Calculated properties

## first-formed intermediate in the aqueous reaction of HF with the TiO2 model cluster TiF3-OTi(OH)3 that cleaves the titanium–oxygen bond, 3 further explicit waters, etchant at 1 mol/L, a path on which the metal first binds the new group; at this point: with the bond whole and a new group other than water on the metal
ωB97M-V/SMD//B3LYP-D4 results
WBI(Ti–O_leaving): 1.03
IAO charge on the central Ti atom: 1.59 e
IAO charge q(O) of the leaving atom: -0.68 e

## intermediate for aqueous cleavage of the Ti-O bond in the Ti(OH)2F-OTi(OH)3 cluster model of TiO2 by HF in the presence of H3O⁺, 3 further explicit waters, etchant at 1 mol/L, its parts already together, a path on which the metal first binds the new group; at this point: with the bond whole and a new group other than water on the metal
ωB97M-V/SMD//B3LYP-D4 results
WBI(Ti–O_leaving): 0.77
IAO charge on the central Ti atom: 1.58 e
IAO charge q(O) of the leaving atom: -0.68 e

## second saddle point along the reaction path for Ti–O bond rupture by H3PO4 in water-solvated Ti(OH)2F-OTi(OH)3 (cluster model for TiO2), 3 further explicit waters, etchant at 1 mol/L, a path on which the metal first binds the new group; at this point: 2 H transfers
ωB97M-V/SMD//B3LYP-D4 results
WBI(Ti–O_leaving): 0.44
IAO charge on the central Ti atom: 1.43 e
IAO charge q(O) of the leaving atom: -0.76 e